First-principles data

| Crystal | Space group | Functional | Remark | Energy of formation [eV/atom] |
|---|---|---|---|---|
| PtTiMo₆ | No. 200 | r²SCAN | doubtful: it includes the strain energy of another functional's geometry | -0.1 |
| Zr₂LaNaO₆ | No. 8 | MACE-MPA-0+D3(BJ) (machine-learned potential) | - | -3.3 |